Crystal, Symmetry, Case, Method, Remark, Defect formation enthalpy ΔHf [eV]
tetragonal Sc2IrO6, P42/mnm, "neutral interstitial fluorine atom (F(i)), 36-atom supercell, elemental reference states", DFT-r2SCAN, -, -0.77
tetragonal Ti3Co5B2, P4/mbm, "neutral titanium vacancy (V(Ti)) (8-fold site), 40-atom supercell, elemental reference states", DFT-HSE06, doubtful: it includes the strain energy of another functional's geometry, 3.79
Nb2CrPt9, P4/mmm, "neutral Pt vacancy (site 2 of 4), 24-atom cell, from the pure elements", DFT-PBEsol, -, 2.06
monoclinic Sn5Ge4Si3, Pm, "neutral germanium vacancy (V(Ge)) (next to 2 Si and 2 Sn), 24-atom supercell, elemental reference states", optB88-vdW, doubtful, 1.08
FrRb2Au3, P4/mmm, "neutral Au vacancy (next to 6 Au and 8 Rb), 24-atom cell, from the pure elements", GAM, -, 0.59
orthorhombic BaLaCuS2Se, Cmcm, "neutral barium vacancy (V(Ba)), 36-atom supercell, elemental reference states", DFT-r2SCAN, -, 6.43
tetragonal Ga3S4, I41/amd, "neutral gallium vacancy (V(Ga)) (4-fold site), 28-atom host supercell, S-rich regime", BEEF-vdW, doubtful: it includes the strain energy of another functional's geometry, -2.45
tetragonal ScTiO, P4/nmm, "neutral scandium vacancy (V(Sc)), 24-atom supercell, elemental reference states", DFT-PBEsol, -, 1.49
FePtPdCu, I-4m2, "neutral Pd-on-Pt antisite, 32-atom cell, from the pure elements", DFT-PBEsol, -, 0.25
trigonal Ga2AlPAs2, P3m1, "neutral gallium vacancy (V(Ga)) (site 1 of 4), 48-atom supercell, elemental reference states", DFT-PBEsol, doubtful, 3.33
Au2InSn3, P-6m2, "neutral Au vacancy (next to 2 Au and 6 Sn), 36-atom cell, from the pure elements", PET-OMAD-S (machine-learned potential), -, 0.63
Hf6Zr2CN7, Pmmm, "neutral Zr vacancy (next to 2 C and 4 N), 32-atom cell, from the pure elements", AM05, doubtful: it includes the strain energy of another functional's geometry, 4.37
LaAgSeTe, R-3m, "neutral Se interstitial, 32-atom cell, from the pure elements", r²SCAN+D4, -, 0.50
rhombohedral Ba2NiCu, R3m, "neutral copper vacancy (V(Cu)), 28-atom supercell, elemental reference states", SevenNet-l3i5 (machine-learned potential), -, 0.25
tetragonal YbPb, P4/mmm, "neutral lead vacancy (V(Pb)), 32-atom host supercell, Pb-rich regime", DFT-r2SCAN, -, 1.51
monoclinic ordered Sr0.25Ca0.75Zn2, Cm, "neutral zinc vacancy (V(Zn)) (site 2 of 4), 36-atom supercell, elemental reference states", DFT-HSE06, doubtful: it includes the strain energy of another functional's geometry, 1.13
tetragonal Mg2SiTe4, I-42m, "neutral magnesium vacancy (V(Mg)), 56-atom supercell, elemental reference states", DFT-r2SCAN, -, 3.91
rhombohedral Sr3La4O9, R3, "neutral strontium antisite on the lanthanum site (Sr(La)) (site 2 of 4), 32-atom supercell, elemental reference states", DFT-r2SCAN, -, 3.86
Sc5Sb4Se, Immm, "neutral Sc interstitial, 30-atom cell, from the pure elements", PET-MAD-S 1.6 (machine-learned potential), -, 2.77
hexagonal Ti6IrGe2, P-62m, "neutral titanium vacancy (V(Ti)) (14-fold site), 27-atom supercell, elemental reference states", DFT-HSE06, doubtful: it includes the strain energy of another functional's geometry, 2.67
monoclinic ordered AlAs0.5Sb0.5, Pm, "neutral aluminum vacancy (V(Al)) (site 3 of 6), 24-atom supercell, elemental reference states", DFT-PBEsol, doubtful, 2.25
trigonal Hf3ZrS6Se2, P3m1, "neutral zirconium antisite on the hafnium site (Zr(Hf)) (site 3 of 3), 36-atom supercell, elemental reference states", rVV10, -, -0.03
NiAs-type MgSe, P63/mmc, "neutral Mg vacancy, 36-atom cell, Se-rich", DFT-HSE06, doubtful: it includes the strain energy of another functional's geometry, 2.41
tetragonal LaPdIn4Ga2, P4/mmm, "neutral interstitial hydrogen atom (H(i)), 32-atom supercell, elemental reference states", BEEF-vdW, doubtful: it includes the strain energy of another functional's geometry, 0.82